First-principles data

ωB97M-V//ωB97X-D3(BJ) predicts that the gas-phase dissociative ionization e⁻ + AsCl2(OtBu) → AsCl(OtBu) + Cl⁺ + 2 e⁻ (remark: not checked against measurements) has a thermodynamic threshold energy at 0 K of 16.30 eV.
HISS gives Zn-on-Al substitutional defect near the amorphous Al2O3/amorphous InGaZn4O7 heterointerface (0.4 Å into the amorphous InGaZn4O7 from interface 1, at a site bonded to 5 O) (remark: one site in one model; shallow levels aren't counted) an energetically favored charge state with the Fermi level at the top of the valence band of amorphous InGaZn4O7 of 0.00 e and a stable defect charge for the Fermi level at the bottom of the conduction band of amorphous InGaZn4O7 of -1 e.
transition-state theory on ωB97M-V//PBE0-D3(BJ) predicts that the gas-phase reaction Al(iPr)3 + HF → Al(iPr)2F + C3H8 (remark: not checked against measurements; the reactants first form a complex; the barrier from the reactants' complex may be much higher) has a log10 k_eff (s⁻¹) per molecule at 100 Pa co-reactant pressure and 200 °C of 5.0, a log10 k_eff (s⁻¹) per molecule at 100 Pa co-reactant pressure and 300 °C of 4.5 and a log10 k_eff (s⁻¹) per molecule at 100 Pa co-reactant pressure and 400 °C of 4.2.
r2SCAN+rVV10 with HSE06 band edges predicts that Fe at the Mo position in 3R-MoS2 (R3m, no. 160) (remark: this method missed its lab check on levels) has an E_ZPL (electron capture, initial charge 0) of 0.77 eV, a structural relaxation energy after a defect of charge 0 captures an electron of 0.08 eV, a mean phonon energy Eph for capture of an electron by the 0 charge state of 28 meV, a lower limit of the Huang-Rhys parameter for electron capture at q = 0 of 3.0, a classical electron capture barrier ΔEb (initial charge 0) of 1.39 eV and a photoluminescence linewidth at 300 K for recombination of a conduction-band electron with the defect in charge state 0 of 0.16 eV.